Formula	System	Method	Remark	Result
gas-phase protolysis Ru(CH3)Cp(CO)2 + HI → RuCpI(CO)2 + CH4	-	PBE0-D3(BJ)//ωB97X-D3(BJ)	the same calculation in ωB97M-V missed its lab check on activation energies	enthalpy of activation at 298 K (singlet pathway, from separated reactants) 55.8 kJ/mol
gas-phase reaction Zn(C2H5)(acac) → Zn(C2H5)(CH3) + CH3C(O)CHCO	acac: acetylacetonate	rev-vdW-DF2//PBE0-D3(BJ)	the same calculation in ωB97M-V missed its lab check on main-group barriers; a bond opens before this saddle, over an unknown barrier	enthalpy barrier at 298 K for one step 213.0 kJ/mol
gas-phase reaction SiH3(NC4H8) → SiH2 + pyrrolidine	NC4H8: pyrrolidino	PBE0-D3(BJ)	not checked against measurements; the saddle lies below the separated products	one-step enthalpic barrier at 298 K 260.4 kJ/mol; ΔS‡ (298 K, 1 bar), one step 1 J/(mol K)
gas-phase reaction SiH3(NEt2) → SiH4 + EtN=CHMe	-	ωB97M-V//PBE0-D3(BJ)	not checked against measurements	one-step enthalpic barrier at 298 K 297.4 kJ/mol; Gibbs activation energy of the one-step reaction at 298 K and 1 bar 299 kJ/mol; Gibbs activation energy of the one-step reaction at 500 K and 1 bar 300 kJ/mol; Gibbs activation energy of the one-step reaction at 700 K and 1 bar 299 kJ/mol
gas-phase reaction ZnH(SH) → Zn + H2S	-	r²SCAN-D4//PBE0-D3(BJ)	not checked against measurements	one-step enthalpic barrier at 298 K 253.6 kJ/mol
protonolysis reaction MoOF4(g) + CH3OH(g) → MoO(CH3O)F3(g) + HF(g)	-	PBE0-D3(BJ)//ωB97X-D3(BJ)	the same calculation in ωB97M-V missed its lab check on activation energies	enthalpy of activation at 298 K (singlet pathway, from separated reactants) 3.8 kJ/mol
gas-phase reaction BBr3 + HF → BFBr2 + HBr	-	r²SCAN-D4//PBE0-D3(BJ)	not checked against measurements; the barrier from the reactants' complex may be much higher	enthalpy of activation at 298 K (one step, relative to separated reactants) 40.0 kJ/mol
gas-phase reaction SiH3(OH) → SiH2 + H2O	-	CCSD(T)//PBE0-D3(BJ)	not checked against measurements	one-step enthalpic barrier at 298 K 334.5 kJ/mol